Calculated properties

With rev-vdW-DF2, we obtain for RuO(dmpd) adsorbed on Ru(0001) (dmpd: 2,4-dimethylpentadienyl) a net Bader charge on the adsorbate of -0.85 e, a work function change on adsorption (one adsorbate per 1.02 nm²) of -1.11 eV and a highest harmonic wavenumber of the adsorbate of 3053 cm-1.
With rev-vdW-DF2, we obtain for N₂ adsorbed on Mo(110) with an O precoverage of 10.7 nm⁻² (A = 1.12 nm²) (remark: the layer has a lower arrangement that the search missed) a net Bader charge on the adsorbate of -0.21 e, a work function change on adsorption of 0.11 eV and a highest harmonic wavenumber of the adsorbate of 2145 cm-1.
Calculations on PH₃ adsorbed on the α-cristobalite SiO₂ (101) surface with 2.4 OSiMe3 nm⁻² and 2.4 OH nm⁻² (not dissociated, surface concentration 0.61E14 cm-2) with r²SCAN+rVV10 (remark: one of several forms of this termination) yield a net Bader charge on the adsorbate of 0.04 e and a vacuum level shift on adsorption of -0.08 eV.